First-principles data

We ran PET-MAD-S 1.6+D3(BJ) (machine-learned potential) on rhombohedral ordered Mg₀.₄Cd₀.₆Se₀.₆Te₀.₄ (R3m, no. 160) and found that its Hill shear modulus is 15.49 GPa, its VRH-averaged elastic modulus E is 41.64 GPa, its C11 is 69.23 GPa, its C12 is 33.99 GPa, its C13 is 29.88 GPa and its C33 is 75.24 GPa.
When tetragonal YHfPt₂ (P4/mmm, no. 123) is calculated with HSE06 (remark: doubtful: it includes the strain energy of another functional's geometry), the formation energy is -1.26 eV per atom.
When HfSnS4 (P-4m2) is calculated with PBEsol, the m_e* is 0.59 m0.
When NbMoCo (I4mm) is calculated with PBEsol, the density of states within about 0.2 eV of the Fermi energy is 1.024 states/eV per atom and the average v_F is 3.646 10⁵ m/s.
We ran r2SCAN on TiN (P63/mmc) (at 1.5 GPa) and found that its lattice constant a is 2.968 Å, its lattice parameter c is 5.143 Å, its crystal density is 5.237 g/cm^3, its mean nearest-neighbor separation is 2.142 Å and its mean distance between the titanium site and the 6 closest atoms is 2.142 Å. In the lab, TiN (Fm-3m) at ambient pressure shows a density of 5.29 g/cm³.
We ran PBEsol+DMFT on monoclinic LaLuCu₂O₅ (Cm, no. 8) (+3.6% uniaxial strain along [010], other dimensions held) and found that its calculated electronic band gap is 0.00 eV.
We ran PBEsol+U on LaFeO3 (R-3c) (spins parallel) and found that its magnetic moment is 1.00 μB/atom. When LaFeO3 (orthorhombic perovskite, Pnma) is measured, the saturation moment per atom is 0.0088 μB (single crystal, in a saturating field, weak ferromagnetic moment of canted antiferromagnet, bulk).
When MnPd2Al4 (R-3m) (on the lattice of MnNi2Al4) is calculated with PBEsol, the density of states within about 0.2 eV of the Fermi energy is 0.600 states/eV per atom, the spin polarization P close to the Fermi level is -62.08 %, the largest local spin magnetic moment μ_spin is 1.441 μ_B, the E_MCA (positive: easy axis, negative: easy plane) is -0.014 meV per atom, the magnetocrystalline anisotropy energy density (positive for an easy axis) is -0.165 MJ/m³ and the orbital moment of the most magnetic element is 0.055 μ_B.
When wurtzite GaAs (P63mc) is calculated with r2SCAN, the m_e* is 0.05 m0. Measurements on GaAs (zincblende, F-43m) find an electron mass of 0.068 m_e (300 K).
When tetragonal HfAl₈ (I4/mmm, no. 139) is calculated with HISS, the volume is 16.7 Å³/atom.
When rhombohedral In₂CO (R3̄m, no. 166) is calculated with r2SCAN, the crystal density is 7.209 g/cm^3, the mean nearest-neighbor separation is 2.241 Å, the lattice constant a is 3.477 Å, the lattice parameter c is 34.01 Å and the d_avg (In site to first-shell neighbours) is 2.313 Å.
When monoclinic ordered VSe₀.₂₅S₀.₇₅Te (Cm, no. 8) is calculated with HSE06+D3(BJ), the largest local spin magnetic moment μ_spin is 1.695 μ_B.
We ran optPBE-vdW on YCrFeCoC (Pmmm) (-1.5% biaxial strain in the (001) plane) and found that its magnetic moment is 0.30 μB/atom.
We ran PET-OMat-S+D3(BJ) (machine-learned potential) on HfZr2PtSe8 (Pm) and found that its ΔE relative to the P2/m configuration is -2.961 meV per atom.
We ran optB88-vdW on SrCaAgN (Cmcm) (remark: doubtful: it includes the strain energy of another functional's geometry) and found that its formation energy is -0.76 eV per atom.
We ran r2SCAN on monoclinic Li₃VO₄ (P2/c, no. 13) (-1% uniaxial strain along [010]) and found that its m_e* is 3.32 m0.
When tetragonal WRh₂Al (P4/mmm, no. 123) is calculated with PET-OMat-S (machine-learned potential), the lowest q = 0 optical phonon frequency ν_opt (minus sign if imaginary) is 138.8 1/cm.
When hexagonal SrMgGe₄ (P6/mmm, no. 191) is calculated with HSE06, the calculated electronic band gap is 0.00 eV.
When tetragonal LaRhIn₄Si₂ (P4/mmm, no. 123) is calculated with PET-MAD-S 1.6 (machine-learned potential), the volume is 21.9 Å³/atom.
We ran PET-OMAD-S (machine-learned potential) on trigonal InB₂P₂Sb (P3m1, no. 156) and found that its Hill shear modulus is 48.50 GPa, its VRH-averaged elastic modulus E is 123.5 GPa, its C11 is 144.6 GPa, its C12 is 53.62 GPa, its C13 is 53.96 GPa and its C33 is 220.1 GPa.
We ran SCAN on rhombohedral Pb₃Zn₂S₄Se (R3m, no. 160) (remark: doubtful: so small a gap may close between the k-points) and found that its calculated electronic band gap is 0.10 eV.
We ran PBEsol on Mg4Pt3Hg (P4/mmm) and found that its volume is 16.3 Å³/atom.
We ran SevenNet-l3i5 (machine-learned potential) on tetragonal Pd₈CuNiIn₆ (I4/mmm, no. 139) and found that its C11 is 169.0 GPa, its C12 is 80.98 GPa, its C13 is 122.3 GPa, its C33 is 156.1 GPa and its C44 is 32.46 GPa.
When RbKNaAs (P63mc) is calculated with LDA, the lowest q = 0 optical phonon frequency ν_opt (minus sign if imaginary) is 45.73 1/cm.